First-principles data

Calculations on ordered In₀.₂₅Al₀.₇₅Sb [P3m1, No. 156] (+3% biaxial strain parallel to (112̄0)) with HSE06 yield an a of 4.496 angstrom, a lattice parameter c of 14.99 angstrom, a density of 4.424 g/cm3, an average nearest-neighbor distance ⟨dNN⟩ of 2.726 angstrom, a distance from indium to the closest atom in its first coordination shell of 2.796 angstrom and a distance from In to its farthest first-shell neighbor of 2.896 angstrom.